At the r2SCAN shifted to the HSE06 gap level, BaCu2(AsO4)2 (space group P2_1/c) shows a b-axis refractive index at 589 nm of 1.81, a refractive index at 589 nm nearly normal to the bc plane of 1.82 and a n(589 nm) at 7° from c of 1.85.